Within LC-ωPBE-D3(BJ)/SMD//B3LYP-D4, the aqueous In(OH)₂(H₂O)-OIn(OH)₂(H₂O) + HF reaction (In–O cleavage, In₂O₃ cluster model) (3 addl. explicit H2O, 1 M etchant, alt. path (not lowest found), ligand association at the metal first) (remark: this method missed its lab check; the metal has fewer neighbors than in many solids, so may react far more easily than its film; the metal may hold too few waters; ωB97M-V's barriers on metals are below measured ones; forms with a further bridge, which can be much lower, were left out) is found to have a Gibbs free energy of activation ΔG‡ at 25 °C for the greatest climb from the reactants or any previously reached minimum of 57.3 kJ mol⁻¹.
the aqueous cleavage of the Si-O bond of Si(OH)2-O in the ring Si(OH)2O(SiH2O)4 (a cluster model of SiO2) by HF (associative alternative to the lowest reaction path identified, at 1 M etchant with 3 more explicit waters) was studied in PBE0-D3(BJ)/SMD//B3LYP-D4 (remark: this method missed its lab check), where its Gibbs free energy of activation ΔG‡ at 25 °C for the greatest climb from the reactants or any previously reached minimum equals 50.8 kJ mol⁻¹.
the aqueous cleavage of the Si-N bond of Si(NH2)F2-NH2 (a cluster model of silicon nitride) by HF (3 further explicit waters, etchant at 1 mol/L, associative path) was studied in ωB97M-V/SMD//B3LYP-D4 (remark: this method missed its lab check; ωB97M-V's Si-N barriers are far below those from measured etch rates), where its Gibbs free energy of activation ΔG‡ at 25 °C for the greatest climb from the reactants or any previously reached minimum equals 52.5 kJ mol⁻¹ and its log10 k (Eyring, per bond, k in s⁻¹, 25 °C, 1 M etchant) equals 3.6.
the aqueous-phase hydrolysis of the Si-Ge linkage by water in the SiH₂(OH)-Ge(GeH₃)₃ cluster representing SiGe (+3 explicit H2O, pure H2O, direct, no adduct) was studied in ωB97M-V/SMD//B3LYP-D4 (remark: this method missed its lab check; ωB97M-V's barriers for Ge and SiGe are far above those from measured etch rates), where its Gibbs free energy of activation ΔG‡ at 25 °C for the greatest climb from the reactants or any previously reached minimum equals 66.0 kJ mol⁻¹ and its per-bond log10 TST rate (rate in s⁻¹) in water alone at T = 25 °C equals 1.2.
Within PBE0-D3(BJ)/SMD//B3LYP-D4, the aqueous cleavage of the Si-Si bond of SiH(NH2)2-SiH3 (a cluster model of silicon-rich nitride) by HF2⁻ (3 additional explicit water molecules, 1 M etchant, associative mechanism) (remark: this method missed its lab check; probably overstates the barrier, as another protonated group would leave first) is found to have a Gibbs free energy of activation ΔG‡ at 25 °C for the greatest climb from the reactants or any previously reached minimum of 65.2 kJ mol⁻¹ and a log10 k (Eyring, per bond, k in s⁻¹, 25 °C, 1 M etchant) of 1.4.
the aqueous cleavage of the Si-C bond of Si(OH)3-C≡CH (a cluster model of a low-k film, as made or after a plasma) by HF2⁻ (3 additional explicit water molecules, 1 M etchant, associative mechanism) was studied in r²SCAN-D4/SMD//B3LYP-D4 (remark: this method missed its lab check; B3LYP-D4 and ωB97M-V disagree, so the saddle may be misplaced), where its Gibbs free energy of activation ΔG‡ at 25 °C for the greatest climb from the reactants or any previously reached minimum equals 53.7 kJ mol⁻¹ and its log10 k (Eyring, per bond, k in s⁻¹, 25 °C, 1 M etchant) equals 3.4.
Within ωB97M-V/C-PCM//B3LYP-D4, the oxidation of the Si–H bond in the SiGeSn cluster model Si(SiH₃)(SnH₃)(OH)–H by HO₂⁻ in water (1 M etchant, +3 explicit H2O, multi-step oxidation) (remark: this method missed its lab check; probably too high, as this functional overestimates saddles with a long O-O bond) is found to have a Gibbs free energy of activation ΔG‡ at 25 °C for the greatest climb from the reactants or any previously reached minimum of 76.9 kJ mol⁻¹ and a log10 k (Eyring, per bond, k in s⁻¹, 25 °C, 1 M etchant) of -0.7.
F⁻ attack on the germanium model cluster GeH₂(GeH₃)-GeH₃ with Ge–Ge bond rupture in aqueous solution (with 3 extra water molecules treated explicitly, 1 mol L⁻¹ etchant, direct pathway involving no adduct) was studied in ωB97M-V/C-PCM//B3LYP-D4 (remark: this method missed its lab check; ωB97M-V's barriers for Ge and SiGe are far above those from measured etch rates), where its Gibbs free energy of activation ΔG‡ at 25 °C for the greatest climb from the reactants or any previously reached minimum equals 148.0 kJ mol⁻¹ and its log10 k (Eyring, per bond, k in s⁻¹, 25 °C, 1 M etchant) equals -13.1.
Within LC-ωPBE-D3(BJ)/SMD//B3LYP-D4, H₂F₃⁻ attack on a Si(OSiH₃)(OH)₂-OSiH₃ cluster representing SiO₂ with Si–O bond rupture in aqueous medium (3 additional explicit water molecules, 1 M etchant, associative mechanism) (remark: this method missed its lab check) is found to have a Gibbs free energy of activation ΔG‡ at 25 °C for the greatest climb from the reactants or any previously reached minimum of 61.2 kJ mol⁻¹ and a log10 k (Eyring, per bond, k in s⁻¹, 25 °C, 1 M etchant) of 2.1.
the aqueous cleavage of the Si-Si bond of SiF-Si under the dimer of a nine-atom cage cut from Si(100) and capped with H (a cluster model of silicon) by HF (associative alternative to the lowest reaction path identified, at 1 M etchant with 3 more explicit waters) was studied in LC-ωPBE-D3(BJ)/SMD//B3LYP-D4 (remark: this method missed its lab check; the vibrations don't confirm a saddle), where its Gibbs free energy of activation ΔG‡ at 25 °C for the greatest climb from the reactants or any previously reached minimum equals 107.5 kJ mol⁻¹.
the aqueous cleavage of the Si-N bond of Si(OSi(OH)3)(OH)2-NHSiH3 (a cluster model of nitride with silica on it) by water (helped by H3PO4) (associative alternative to the lowest reaction path identified, at 1 M etchant with 3 more explicit waters) was studied in ωB97M-V/SMD//B3LYP-D4 (remark: this method missed its lab check; ωB97M-V's Si-N barriers are far below those from measured etch rates), where its Gibbs free energy of activation ΔG‡ at 25 °C for the greatest climb from the reactants or any previously reached minimum equals 39.1 kJ mol⁻¹.
Within PBE0-D3(BJ)/SMD//B3LYP-D4, the aqueous cleavage of the P-O bond of [PH(O)(OH)-OPH(O)2]⁻ by water (+3 explicit H2O, pure H2O, direct, no adduct) (remark: this method missed its lab check) is found to have a Gibbs free energy of activation ΔG‡ at 25 °C for the greatest climb from the reactants or any previously reached minimum of 102.4 kJ mol⁻¹ and a per-bond log10 TST rate (rate in s⁻¹) in water alone at T = 25 °C of -5.1.
the wet-chemical oxidation of the Si-C bond in a SiOCH low-k dielectric (Si(OSiH₃)₃-CH₃ cluster) by aqueous H₂SO₅ (microsolvated by 3 additional waters, 1 M etchant with its components preassociated, oxidation via a stepwise route) was studied in LC-ωPBE-D3(BJ)/SMD//B3LYP-D4 (remark: this method missed its lab check), where its Gibbs free energy of activation ΔG‡ at 25 °C for the greatest climb from the reactants or any previously reached minimum equals 191.6 kJ mol⁻¹ and its decadic logarithm of the Eyring–Polanyi rate per bond in s⁻¹ at 25 °C with the pre-formed etchant complex at 1 mol dm⁻³ equals -20.8.
Within PBE0-D3(BJ)/SMD//B3LYP-D4, the reaction Si(OSiH₃)(OH)₂-OSiH₃ + HF + HCl (aq, Si-O cleavage, SiO₂ cluster model) (3 more waters included explicitly, 1 mol dm⁻³ etchant with its components already associated, proceeds associatively) (remark: this method missed its lab check) is found to have a Gibbs free energy of activation ΔG‡ at 25 °C for the greatest climb from the reactants or any previously reached minimum of 65.2 kJ mol⁻¹ and a decadic logarithm of the Eyring–Polanyi rate per bond in s⁻¹ at 25 °C with the pre-formed etchant complex at 1 mol dm⁻³ of 1.4.
Within LC-ωPBE-D3(BJ)/SMD//B3LYP-D4, the aqueous cleavage of the Si-Si bond of Si(SiH3)F2-SiH3 (a cluster model of silicon) by water (helped by HF) (3 further explicit waters, etchant at 1 mol/L, an alternative to the lowest path found, associative path) (remark: this method missed its lab check) is found to have a Gibbs free energy of activation ΔG‡ at 25 °C for the greatest climb from the reactants or any previously reached minimum of 116.0 kJ mol⁻¹.
the breaking of the Si–O linkage by HF in water for phosphosilicate glass modeled as the Si(OH)₃-OPO(OH)₂ cluster (associative alternative to the lowest reaction path identified, at 1 M etchant with 3 more explicit waters) was studied in PBE0-D3(BJ)/SMD//B3LYP-D4 (remark: this method missed its lab check), where its Gibbs free energy of activation ΔG‡ at 25 °C for the greatest climb from the reactants or any previously reached minimum equals 46.7 kJ mol⁻¹.